Mo_Al at the (211) twin boundary in θ-CuAl2, with 1.36 solute atoms per square nanometre | r2SCAN + Landauer transport (remark: this method missed its lab check on pure metals' clean boundaries; may include another fault beside the boundary; may not be converged) | increase in resistance-area product over the clean boundary 0.115 fΩ m² | RA product 1.03 fΩ m² | average reflection probability R 49.5 % | ballistic Landauer conductance per unit area 0.4809 ×10¹⁵ S/m²
Ni solute at the fcc Rh Σ5 (001) twist boundary, occupying Rh lattice sites, 1.38 solutes per nm² | PBEsol + Landauer transport (remark: the same calculation in r2SCAN missed its lab check on pure metals' clean boundaries; what a magnetic solute adds depends strongly on the functional; the functionals differ on the solute's moment; may not be converged; its magnetic state is unsure) | increase in resistance-area product over the clean boundary 0.017 fΩ m² | RA product 0.438 fΩ m² | average reflection probability R 50.9 % | ballistic Landauer conductance per unit area 1.162 ×10¹⁵ S/m²
Mg in the core of the Σ13 (510)[001] STGB in FCC Cu, occupying Cu lattice sites, 3.07 solutes per nm² | PBEsol + Landauer transport (remark: the same calculation in r2SCAN missed its lab check on pure metals' clean boundaries; may not be converged) | increase in resistance-area product over the clean boundary 0.013 fΩ m² | RA product 0.125 fΩ m² | average reflection probability R 12.4 % | ballistic Landauer conductance per unit area 0.9928 ×10¹⁵ S/m²
Ti substituting for Ru at the Σ9 (221)[1-10] symmetric tilt grain boundary in CsCl-type RuAl, 3.75 solute atoms per nm² | LAK + Landauer transport (remark: the same calculation in r2SCAN missed its lab check on pure metals' clean boundaries; may not be converged) | increase in resistance-area product over the clean boundary 0.533 fΩ m² | RA product 1.43 fΩ m² | average reflection probability R 66.4 % | ballistic Landauer conductance per unit area 0.4629 ×10¹⁵ S/m²
Sn solute at the fcc Ir Σ5 (001) twist boundary, occupying Ir lattice sites, 2.71 solutes per nm² | r2SCAN + Landauer transport (remark: this method missed its lab check on pure metals' clean boundaries; may not be converged) | increase in resistance-area product over the clean boundary 0.32 fΩ m² | RA product 0.924 fΩ m² | average reflection probability R 65.2 % | ballistic Landauer conductance per unit area 0.7056 ×10¹⁵ S/m²
Cl at the Σ9 (221)[1-10] symmetric tilt grain boundary in bcc W, substituting for W, 1.11 solute atoms per nm² | PBEsol + SOC + Landauer transport (remark: the same calculation in r2SCAN missed its lab check on pure metals' clean boundaries; may not be converged) | increase in resistance-area product over the clean boundary 0.080 fΩ m² | RA product 2.02 fΩ m² | average reflection probability R 61.1 % | ballistic Landauer conductance per unit area 0.3027 ×10¹⁵ S/m²
cobalt replacing aluminum at a Σ9 (221)/[1-10] symmetrical tilt grain boundary in NiAl with the CsCl structure, with 1.35 solute atoms per square nanometre | r2SCAN + Landauer transport (remark: this method missed its lab check on pure metals' clean boundaries; a lower structure may exist; what a magnetic solute adds depends strongly on the functional; may not be converged) | increase in resistance-area product over the clean boundary 0.080 fΩ m² | RA product 1.19 fΩ m² | average reflection probability R 55.9 % | ballistic Landauer conductance per unit area 0.4678 ×10¹⁵ S/m²
W at the (221)[1-10] Σ9 STGB of bcc Mo, occupying Mo lattice sites, 1.12 solutes per nm² | LAK + Landauer transport (remark: the same calculation in r2SCAN missed its lab check on pure metals' clean boundaries; the solute hardly binds there; the solute's site lies off the boundary plane; may not be converged) | increase in resistance-area product over the clean boundary 0.004 fΩ m² | RA product 0.948 fΩ m² | average reflection probability R 52.2 % | ballistic Landauer conductance per unit area 0.5504 ×10¹⁵ S/m²
S at the (20-21)[1-210] symmetric tilt grain boundary in hcp Ru, substituting for Ru, 4.18 solute atoms per nm² | r2SCAN + Landauer transport (remark: this method missed its lab check on pure metals' clean boundaries; may not be converged) | increase in resistance-area product over the clean boundary 0.233 fΩ m² | RA product 0.699 fΩ m² | average reflection probability R 51.2 % | ballistic Landauer conductance per unit area 0.7327 ×10¹⁵ S/m²
Ni at the Σ5 [001] symmetric tilt grain boundary with (310) boundary plane in fcc Al, interstitial solute, areal density 0.99 nm⁻² | r2SCAN + Landauer transport (remark: this method missed its lab check on pure metals' clean boundaries; may not be converged) | increase in resistance-area product over the clean boundary 0.023 fΩ m² | RA product 0.369 fΩ m² | average reflection probability R 34.6 % | ballistic Landauer conductance per unit area 0.9390 ×10¹⁵ S/m²
Ti on the Si site at the (111) twin boundary in MnP-type NiSi, with 0.88 solute atoms per square nanometre | PBEsol + Landauer transport (remark: the same calculation in r2SCAN missed its lab check on pure metals' clean boundaries; may not be converged) | increase in resistance-area product over the clean boundary 0.11 fΩ m² | RA product 1.58 fΩ m² | average reflection probability R 49.5 % | ballistic Landauer conductance per unit area 0.3137 ×10¹⁵ S/m²
B replacing Si at the Σ = 9 (221)[1-10] symmetrical tilt grain boundary in C1 (fluorite) CoSi2, with 0.79 solute atoms per square nanometre | PBEsol + Landauer transport (remark: the same calculation in r2SCAN missed its lab check on pure metals' clean boundaries; may not be converged) | increase in resistance-area product over the clean boundary -0.030 fΩ m² | RA product 1.86 fΩ m² | average reflection probability R 60.4 % | ballistic Landauer conductance per unit area 0.3245 ×10¹⁵ S/m²
Ru substituting for Al at the Σ11 (113)[1-10] symmetric tilt grain boundary of L1₂ Al3Sc, with 0.9 solute atoms per square nanometre | r2SCAN + Landauer transport (remark: this method missed its lab check on pure metals' clean boundaries; the solute hardly binds there; the solute's site lies off the boundary plane; may not be converged) | increase in resistance-area product over the clean boundary -0.020 fΩ m² | RA product 1.72 fΩ m² | average reflection probability R 49.6 % | ballistic Landauer conductance per unit area 0.2881 ×10¹⁵ S/m²